Simulation summary

- potassium bismuth iron oxide KBiFe2O5 (space group R3, rhombohedral): r2SCAN+U calculated energy band gap 2.31 eV [measured: KBiFe2O5 (phase not stated): band gap = 1.6 eV]
- SmTbMn2O6 (space group P21/m): r2SCAN+U+rVV10 (remark: 4f levels left out) calculated energy band gap 0.38 eV
- BBaFeO4 (space group P-6, hexagonal): r2SCAN calculated energy band gap 1.68 eV
- ScTaPd2Sn2 intermetallic (space group I-42d, tetragonal): HSE06 calculated energy band gap 0.85 eV
- perovskite LaO3Rh: DD-r2SCANH with spin-orbit coupling calculated energy band gap 1.74 eV [measured: band gap = 1.35 eV]
- sodium manganese indium sulfide NaMnInS3 (space group R3m, rhombohedral): r2SCAN calculated energy band gap 1.76 eV
- potassium sodium hafnium oxide KNaHf2O5 (space group Cmcm, orthorhombic): r2SCANh calculated energy band gap 5.90 eV
- Mg2Au intermetallic (space group Pnma, orthorhombic): PBE calculated energy band gap 0.00 eV